{"compound": "HgAsP", "space_group": "P3m1", "method": "DFT-PBEsol", "remark": "without LO-TO splitting", "maximum zone-center phonon frequency (no LO-TO splitting) [cm^-1]": 416}
{"compound": "Mo3S3Se2Te", "space_group": "P3m1", "system": "+1.6% uniaxial strain along [1-100], other dimensions held", "method": "r²SCAN+D3(BJ)", "remark": "without LO-TO splitting", "maximum zone-center phonon frequency (no LO-TO splitting) [cm^-1]": 449}
{"compound": "Lu2O2Te", "space_group": "P-3m1, #164", "system": "+1% biaxial strain in the (10-10) plane", "method": "DFT-HSE06", "remark": "without LO-TO splitting", "maximum zone-center phonon frequency (no LO-TO splitting) [cm^-1]": 472}
{"compound": "marcasite-type ruthenium diarsenide", "system": "+1% uniaxial strain along [001]", "method": "DFT-PBEsol", "remark": "without LO-TO splitting", "maximum zone-center phonon frequency (no LO-TO splitting) [cm^-1]": 305}
{"compound": "BaMgPH", "space_group": "P6_3mc, #186", "system": "-1% biaxial strain in the (0001) plane", "method": "DFT-PBEsol", "remark": "without LO-TO splitting", "maximum zone-center phonon frequency (no LO-TO splitting) [cm^-1]": 1150}
{"compound": "Ca5VO6", "space_group": "C2/m", "system": "+1% uniaxial strain along [010]", "method": "DFT-r2SCAN", "remark": "not the ground state; without LO-TO splitting", "maximum zone-center phonon frequency (no LO-TO splitting) [cm^-1]": 488}
{"compound": "RhAs2 (rhodium diarsenide)", "space_group": "P2_1/c, #14", "method": "DFT-r2SCAN", "remark": "without LO-TO splitting", "maximum zone-center phonon frequency (no LO-TO splitting) [cm^-1]": 296}
{"compound": "Mg3ZnCd", "space_group": "Imm2", "system": "at 1 GPa", "method": "PET-OMat-S (machine-learned potential)", "remark": "without LO-TO splitting", "maximum zone-center phonon frequency (no LO-TO splitting) [cm^-1]": 277}
{"compound": "Sr2CrNbO6", "space_group": "C2/m, #12", "system": "at 2 GPa", "method": "DFT-r2SCAN", "remark": "not the ground state; without LO-TO splitting", "maximum zone-center phonon frequency (no LO-TO splitting) [cm^-1]": 840}
{"compound": "NaLiSe", "space_group": "P4_2/mmc, #131", "method": "DFT-PBEsol", "remark": "doubtful: two programs disagree under PBEsol; without LO-TO splitting", "maximum zone-center phonon frequency (no LO-TO splitting) [cm^-1]": 336}
{"compound": "CdHfN2", "space_group": "I4_1/amd, #141", "method": "WC", "remark": "without LO-TO splitting", "maximum zone-center phonon frequency (no LO-TO splitting) [cm^-1]": 519}
{"compound": "Hf3NbCN3", "space_group": "P3m1, #156", "method": "PET-OMat-S (machine-learned potential)", "remark": "without LO-TO splitting", "maximum zone-center phonon frequency (no LO-TO splitting) [cm^-1]": 684}
{"compound": "CrB-type nickel monoboride", "system": "+2.25% shear strain between [100] and [010]", "method": "MACE-MPA-0 (machine-learned potential)", "remark": "without LO-TO splitting", "maximum zone-center phonon frequency (no LO-TO splitting) [cm^-1]": 694}
{"compound": "SrSnSe2", "space_group": "R-3m, #166", "method": "DFT-PBEsol", "remark": "without LO-TO splitting", "maximum zone-center phonon frequency (no LO-TO splitting) [cm^-1]": 149}
{"compound": "CrB-type vanadium monoboride", "system": "-1.6% uniaxial strain along [010]", "method": "DFT-r2SCAN", "remark": "without LO-TO splitting", "maximum zone-center phonon frequency (no LO-TO splitting) [cm^-1]": 791}
{"compound": "LiTiRhPb", "space_group": "F-43m, #216", "system": "+1% uniaxial strain along [001]", "method": "AM05", "remark": "without LO-TO splitting", "maximum zone-center phonon frequency (no LO-TO splitting) [cm^-1]": 392}
{"compound": "F (fluorine)", "space_group": "I4/m, #87", "system": "at 1 GPa", "method": "PBEsol+D3(BJ)", "remark": "without LO-TO splitting", "maximum zone-center phonon frequency (no LO-TO splitting) [cm^-1]": 929}
{"compound": "CaAg2Se2", "space_group": "P-3m1, #164", "method": "vdW-DF-C09", "remark": "without LO-TO splitting", "maximum zone-center phonon frequency (no LO-TO splitting) [cm^-1]": 200}
{"compound": "Co5Al4Si", "space_group": "P4/mmm, #123", "method": "DFT-PBEsol", "remark": "without LO-TO splitting", "maximum zone-center phonon frequency (no LO-TO splitting) [cm^-1]": 413}
{"compound": "La2InN", "space_group": "P6_3/mmc, #194", "method": "DFT-PBEsol", "remark": "without LO-TO splitting", "maximum zone-center phonon frequency (no LO-TO splitting) [cm^-1]": 327}
{"compound": "KCoTe2", "space_group": "R3m, #160", "method": "DFT-r2SCAN", "remark": "without LO-TO splitting", "maximum zone-center phonon frequency (no LO-TO splitting) [cm^-1]": 231}
{"compound": "Ti3ZrC2As2", "space_group": "P3m1", "method": "PET-OMat-S (machine-learned potential)", "remark": "without LO-TO splitting", "maximum zone-center phonon frequency (no LO-TO splitting) [cm^-1]": 554}
{"compound": "InGaTe3", "space_group": "Cmc2_1, #36", "method": "HSE06+D3(BJ)", "remark": "without LO-TO splitting", "maximum zone-center phonon frequency (no LO-TO splitting) [cm^-1]": 243}
{"compound": "InMgBi", "space_group": "F-43m", "system": "at 3 GPa", "method": "PET-OMAD-S (machine-learned potential)", "remark": "without LO-TO splitting", "maximum zone-center phonon frequency (no LO-TO splitting) [cm^-1]": 162}
{"compound": "Ag5Cu3", "space_group": "P4/mmm, #123", "system": "+1.5% uniaxial strain along [110]", "method": "PET-OMat-S (machine-learned potential)", "remark": "without LO-TO splitting", "maximum zone-center phonon frequency (no LO-TO splitting) [cm^-1]": 217}
{"compound": "PtAgCu2", "space_group": "Fm-3m, #225", "method": "EAM (force field)", "remark": "without LO-TO splitting", "maximum zone-center phonon frequency (no LO-TO splitting) [cm^-1]": 210}
{"compound": "Zr2N2Te", "space_group": "P6_3/mmc, #194", "system": "at 5 GPa", "method": "DFT-PBEsol", "remark": "without LO-TO splitting", "maximum zone-center phonon frequency (no LO-TO splitting) [cm^-1]": 587}
{"compound": "SrPtZn2Ga", "space_group": "Imm2", "method": "PET-MAD-S 1.6 (machine-learned potential)", "remark": "without LO-TO splitting", "maximum zone-center phonon frequency (no LO-TO splitting) [cm^-1]": 199}
{"compound": "Mg2Ta2O7", "space_group": "C2/m", "method": "DFT-r2SCAN", "remark": "without LO-TO splitting", "maximum zone-center phonon frequency (no LO-TO splitting) [cm^-1]": 958}
{"compound": "Ba2PtO4", "space_group": "Pbam, #55", "method": "DFT-HSE06", "remark": "without LO-TO splitting", "maximum zone-center phonon frequency (no LO-TO splitting) [cm^-1]": 591}
{"compound": "GdCuOSe", "space_group": "P4/nmm, #129", "system": "+1.5% uniaxial strain along [100]", "method": "DFT-HSE06", "remark": "without LO-TO splitting", "maximum zone-center phonon frequency (no LO-TO splitting) [cm^-1]": 498}
{"compound": "TeP2O6F2", "space_group": "P-3", "system": "+1% biaxial strain in the (0001) plane", "method": "HSE06+D3", "remark": "without LO-TO splitting", "maximum zone-center phonon frequency (no LO-TO splitting) [cm^-1]": 1089}